DFT results

tetragonal Cs2OsCl2Br4 (I4/mmm)
functional: SevenNet-0 (machine-learned potential)
elastic stiffness coefficient c44: 3.31 GPa
Poisson's ratio (Voigt–Reuss–Hill average): 0.361
speed of sound (longitudinal, polycrystalline): 1.565 km/s
S-wave velocity of the polycrystalline material: 0.730 km/s
Debye temperature derived from elastic moduli: 73.87 K

tetragonal Ti2MnIn (P4/mmm)
functional: MACE-MPA-0 (machine-learned potential)
remark: doubtful: it relaxed to a cell whose proportions differ from the given one's by over 8%
elastic stiffness coefficient c44: 28.68 GPa
Poisson's ratio (Voigt–Reuss–Hill average): 0.356
speed of sound (longitudinal, polycrystalline): 4.603 km/s
S-wave velocity of the polycrystalline material: 2.174 km/s
Debye temperature derived from elastic moduli: 288.2 K

cubic TaFe4Hg (F-43m)
functional: DFT-r2SCAN
elastic stiffness coefficient c44: 98.34 GPa
maximum local spin moment: 2.547 μ_B
Poisson's ratio (Voigt–Reuss–Hill average): 0.263
speed of sound (longitudinal, polycrystalline): 4.466 km/s
S-wave velocity of the polycrystalline material: 2.533 km/s
Debye temperature derived from elastic moduli: 349.8 K

tetragonal Ba2UCuO6 (I4/m)
functional: DFT-r2SCAN
remark: doubtful: the cell is unstable against strain in DFT
elastic stiffness coefficient c44: 3.39 GPa
Poisson's ratio (Voigt–Reuss–Hill average): 0.416

rhombohedral Ga4AlN2As3 (R3m)
functional: PET-MAD-S 1.6 (machine-learned potential)
elastic stiffness coefficient c44: 47.79 GPa
Poisson's ratio (Voigt–Reuss–Hill average): 0.279
empirical Vickers hardness estimate: 7.454 GPa
speed of sound (longitudinal, polycrystalline): 5.529 km/s
S-wave velocity of the polycrystalline material: 3.063 km/s
Debye temperature derived from elastic moduli: 390.3 K

tetragonal GdCuOSe (P4/nmm)
functional: DFT-PBEsol
elastic stiffness coefficient c44: 32.85 GPa
maximum local spin moment: 6.830 μ_B
Poisson's ratio (Voigt–Reuss–Hill average): 0.301
speed of sound (longitudinal, polycrystalline): 4.228 km/s
S-wave velocity of the polycrystalline material: 2.254 km/s
Debye temperature derived from elastic moduli: 296.9 K

tetragonal Cs2CdF4 (I4/mmm), on the lattice of Cs2MnF4
functional: HSEsol
elastic stiffness coefficient c44: 7.15 GPa
Poisson's ratio (Voigt–Reuss–Hill average): 0.371
speed of sound (longitudinal, polycrystalline): 3.813 km/s
S-wave velocity of the polycrystalline material: 1.728 km/s
Debye temperature derived from elastic moduli: 216.8 K

rhombohedral W2Ru5 (R-3m)
functional: PET-OMAD-S (machine-learned potential)
elastic stiffness coefficient c44: 114.4 GPa
Poisson's ratio (Voigt–Reuss–Hill average): 0.308
speed of sound (longitudinal, polycrystalline): 5.807 km/s
S-wave velocity of the polycrystalline material: 3.060 km/s
Debye temperature derived from elastic moduli: 421.6 K

tetragonal ordered Si0.5Ge0.5 (I-4), on the lattice of SiSn
functional: GFN1-xTB (tight binding)
elastic stiffness coefficient c44: 28.59 GPa
Poisson's ratio (Voigt–Reuss–Hill average): 0.244
speed of sound (longitudinal, polycrystalline): 5.165 km/s
S-wave velocity of the polycrystalline material: 3.006 km/s
Debye temperature derived from elastic moduli: 331.9 K

tetragonal ScCu2GeP (I4mm)
functional: PET-OMat-S (machine-learned potential)
elastic stiffness coefficient c44: 15.77 GPa
Poisson's ratio (Voigt–Reuss–Hill average): 0.385
speed of sound (longitudinal, polycrystalline): 4.885 km/s
S-wave velocity of the polycrystalline material: 2.111 km/s
Debye temperature derived from elastic moduli: 287.3 K

tetragonal NbAl4 (I4/m)
functional: PET-MAD-S 1.6 (machine-learned potential)
remark: doubtful: the cell is unstable against strain in DFT
elastic stiffness coefficient c44: 86.46 GPa
Poisson's ratio (Voigt–Reuss–Hill average): 0.260
speed of sound (longitudinal, polycrystalline): 6.547 km/s
S-wave velocity of the polycrystalline material: 3.730 km/s
Debye temperature derived from elastic moduli: 489.5 K

Nb2Ru (P-3m1)
functional: PET-OMat-S (machine-learned potential)
elastic stiffness coefficient c44: 96.17 GPa
Poisson's ratio (Voigt–Reuss–Hill average): 0.326
speed of sound (longitudinal, polycrystalline): 5.815 km/s
S-wave velocity of the polycrystalline material: 2.958 km/s
Debye temperature derived from elastic moduli: 386.1 K

Mn2Co3Si (P63/mmc), on the lattice of Ti2Co3Si
functional: MACE-MPA-0 (machine-learned potential)
elastic stiffness coefficient c44: 60.44 GPa
Poisson's ratio (Voigt–Reuss–Hill average): 0.270
speed of sound (longitudinal, polycrystalline): 5.530 km/s
S-wave velocity of the polycrystalline material: 3.102 km/s
Debye temperature derived from elastic moduli: 445.7 K

tetragonal ordered Sn0.5Ge0.5Te2 (P-42c)
functional: MACE-MPA-0 (machine-learned potential)
elastic stiffness coefficient c44: 11.63 GPa
Poisson's ratio (Voigt–Reuss–Hill average): 0.324
speed of sound (longitudinal, polycrystalline): 2.187 km/s
S-wave velocity of the polycrystalline material: 1.115 km/s
Debye temperature derived from elastic moduli: 111.6 K

bct indium metal
functional: DFT-PBEsol
elastic stiffness coefficient c44: 8.77 GPa
experimental value: C44 6.6 GPa (tetragonal)

trigonal Nb3TeBr7 (P3m1)
functional: SevenNet-l3i5+D3(BJ) (machine-learned potential)
elastic stiffness coefficient c44: 4.43 GPa
Poisson's ratio (Voigt–Reuss–Hill average): 0.282

tetragonal Nb3Co (P4/mmm)
functional: MACE-MPA-0 (machine-learned potential)
elastic stiffness coefficient c44: 49.22 GPa
Poisson's ratio (Voigt–Reuss–Hill average): 0.375
speed of sound (longitudinal, polycrystalline): 5.622 km/s
S-wave velocity of the polycrystalline material: 2.518 km/s
Debye temperature derived from elastic moduli: 332.6 K

rhombohedral PtAgSn6 (R-3)
functional: PET-OMAD-S (machine-learned potential)
elastic stiffness coefficient c44: 11.16 GPa
Poisson's ratio (Voigt–Reuss–Hill average): 0.419
speed of sound (longitudinal, polycrystalline): 2.969 km/s
S-wave velocity of the polycrystalline material: 1.107 km/s
Debye temperature derived from elastic moduli: 128.9 K

hexagonal Mg3Y3CuSi2 (P-62m)
functional: PET-MAD-S 1.6 (machine-learned potential)
elastic stiffness coefficient c44: 67.14 GPa
Poisson's ratio (Voigt–Reuss–Hill average): 0.197
speed of sound (longitudinal, polycrystalline): 5.769 km/s
S-wave velocity of the polycrystalline material: 3.543 km/s
Debye temperature derived from elastic moduli: 419.9 K

tetragonal RePd2Co (I4/mmm)
functional: PET-OMat-S (machine-learned potential)
elastic stiffness coefficient c44: 137.8 GPa
Poisson's ratio (Voigt–Reuss–Hill average): 0.301
speed of sound (longitudinal, polycrystalline): 5.101 km/s
S-wave velocity of the polycrystalline material: 2.719 km/s
Debye temperature derived from elastic moduli: 376.7 K

trigonal Cd3Mg3S2Se4 (P3m1)
functional: SevenNet-0 (machine-learned potential)
elastic stiffness coefficient c44: 14.10 GPa
Poisson's ratio (Voigt–Reuss–Hill average): 0.346
speed of sound (longitudinal, polycrystalline): 4.107 km/s
S-wave velocity of the polycrystalline material: 1.995 km/s
Debye temperature derived from elastic moduli: 221.9 K

tetragonal sodium zinc arsenate (I-4)
functional: SevenNet-0 (machine-learned potential)
elastic stiffness coefficient c44: 26.24 GPa
Poisson's ratio (Voigt–Reuss–Hill average): 0.295
speed of sound (longitudinal, polycrystalline): 4.112 km/s
S-wave velocity of the polycrystalline material: 2.216 km/s
Debye temperature derived from elastic moduli: 297.2 K

rhombohedral Ge4SnS2Se3 (R-3m)
functional: PET-OMat-S (machine-learned potential)
elastic stiffness coefficient c44: 47.33 GPa
Poisson's ratio (Voigt–Reuss–Hill average): 0.261
speed of sound (longitudinal, polycrystalline): 4.270 km/s
S-wave velocity of the polycrystalline material: 2.428 km/s
Debye temperature derived from elastic moduli: 284.2 K

cubic Fe11Si5 (Pm-3m)
functional: DFT-PBEsol
elastic stiffness coefficient c44: 167.2 GPa
maximum local spin moment: 2.561 μ_B
Poisson's ratio (Voigt–Reuss–Hill average): 0.290
speed of sound (longitudinal, polycrystalline): 7.547 km/s
S-wave velocity of the polycrystalline material: 4.101 km/s
Debye temperature derived from elastic moduli: 623.9 K